Calculations on substitutional Ga on the Sn site in alpha-SnO with DD-RSH-CAM yield a r_min(Ga–O), charge state q = +1 of 1.90 Å, an off-center displacement of Ga (charge state +1) of 0.63 Å, a r_min(Ga–O), charge state q = 0 of 2.02 Å, an off-center displacement of Ga (charge state 0) of 0.29 Å, a r_min(Ga–O), charge state q = -1 of 2.20 Å and an off-center displacement of Ga (charge state -1) of 0.01 Å.

With HSE, we obtain for substitutional Ga on the Hf site in hafnon (HfSiO₄) a r_min(Ga–O), charge state q = +1 of 1.93 Å, an off-center displacement of Ga (charge state +1) of 0.42 Å, a r_min(Ga–O), charge state q = -1 of 2.04 Å, an off-center displacement of Ga (charge state -1) of 0.01 Å, a r_min(Ga–O), charge state q = -2 of 2.18 Å and an off-center displacement of Ga (charge state -2) of 0.00 Å.

With r²SCAN, we obtain for Ga on Hf's site in HfZrO4 (Cmmm) (remark: this charge state isn't settled) a r_min(Ga–O), charge state q = +2 of 1.84 Å, an off-center displacement of Ga (charge state +2) of 0.42 Å, a r_min(Ga–O), charge state q = 0 of 1.99 Å and an off-center displacement of Ga (charge state 0) of 0.09 Å.

Calculations on substitutional Ga on the Ti site in cubic SrTiO₃ with r²SCAN (remark: this charge state isn't settled) yield a r_min(Ga–O), charge state q = 0 of 1.93 Å and an off-center displacement of Ga (charge state 0) of 0.05 Å.

With r²SCAN, we obtain for Ga on Sc's site in cubic Sc2O3 (Ia-3) (on the 8a site with 6 O neighbours at a mean 2.12 Å) (remark: this charge state isn't settled) a r_min(Ga–O), charge state q = +1 of 1.98 Å and an off-center displacement of Ga (charge state +1) of 0.08 Å.

Calculations on Ga on Zr's site in ZrSiO4 (I41/amd) with r²SCAN yield a r_min(Ga–O), charge state q = +1 of 1.94 Å, an off-center displacement of Ga (charge state +1) of 0.40 Å, a r_min(Ga–O), charge state q = 0 of 1.97 Å, an off-center displacement of Ga (charge state 0) of 0.26 Å, a r_min(Ga–O), charge state q = -3 of 2.28 Å and an off-center displacement of Ga (charge state -3) of 0.00 Å.

Calculations on substitutional Ga on the Y site in rhombohedral YOF (R3̄m) with DD-RSH-CAM (remark: this charge state isn't settled) yield a r_min(Ga–O), charge state q = +3 of 1.83 Å, an off-center displacement of Ga (charge state +3) of 0.74 Å, a r_min(Ga–O), charge state q = +2 of 1.85 Å, an off-center displacement of Ga (charge state +2) of 0.55 Å, a r_min(Ga–O), charge state q = 0 of 1.86 Å and an off-center displacement of Ga (charge state 0) of 0.63 Å.

With r²SCAN, we obtain for substitutional Ga on the Zr site in monoclinic ZrO₂ a r_min(Ga–O), charge state q = +1 of 1.89 Å and an off-center displacement of Ga (charge state +1) of 0.44 Å.

Calculations on substitutional Ga on the Al site in YAG (Y₃Al₅O₁₂) (Ia3̄d) (24d site, 4-fold O coordination, mean distance 1.77 Å) with DD-RSH-CAM (remark: this charge state isn't settled) yield a r_min(Ga–O), charge state q = -2 of 1.87 Å and an off-center displacement of Ga (charge state -2) of 0.93 Å.

With HSE, we obtain for substitutional Ga on the Sn site in rutile SnO₂ a r_min(Ga–O), charge state q = +1 of 1.86 Å, an off-center displacement of Ga (charge state +1) of 0.34 Å, a r_min(Ga–O), charge state q = 0 of 1.91 Å, an off-center displacement of Ga (charge state 0) of 0.18 Å, a r_min(Ga–O), charge state q = -1 of 2.02 Å and an off-center displacement of Ga (charge state -1) of 0.00 Å.

With r²SCAN, we obtain for Ga on Pb's site in tetragonal PbTiO3 (P4mm) a r_min(Ga–O), charge state q = +1 of 1.87 Å and an off-center displacement of Ga (charge state +1) of 1.15 Å.